Simulation summary

crystal; case; method; remark; ¹⁷O QCC (C_Q) [MHz]
low-density non-crystalline InGaZnO₄ (mass density 5.24 g/cm³); "O atom (bonded to 1 In, 1 Ga and 1 Zn; 3.94 Å from the defect) at an O vacancy (charge +2; the missing O was bonded to 1 In and 2 Zn; nearest metals Zn at 2.2 Å, In at 2.4 Å, Zn at 3.0 Å, Ga at 3.1 Å and Ga at 3.2 Å)"; LAK on r²SCAN geometries; "such values missed their lab check; a learned potential made the glass"; 3.89